Computed values

WVTa4 in Pmmm, #47
functional: PET-OMat-S (machine-learned potential)
mean atomic volume: 17.1 Å³/atom

Al10GaInN10As2 in P1, #1, uniaxial strain ε = +3% along [100]
functional: DFT (PBEsol)
mean atomic volume: 12.7 Å³/atom

AlCuPt2 in P2/m, #10
functional: DFT (PBEsol)
mean atomic volume: 13.9 Å³/atom

C14H12Ag2F6N4S4 in P-1
functional: r2SCAN+D3(BJ)
mean atomic volume: 12.6 Å³/atom

SnCuPd2 in Pmmn, #59
functional: DFT (PBEsol)
mean atomic volume: 15.1 Å³/atom

In2CuAu2Ag in P3m1, #156
functional: PET-OMat-S (machine-learned potential)
mean atomic volume: 18.6 Å³/atom

VNbLu2O8 in C2, #5
functional: PET-MAD-S 1.6 (machine-learned potential)
remark: doubtful
mean atomic volume: 11.6 Å³/atom

Pt2MnTa in I4/mmm, #139
functional: DFT (PBEsol)
mean atomic volume: 14.7 Å³/atom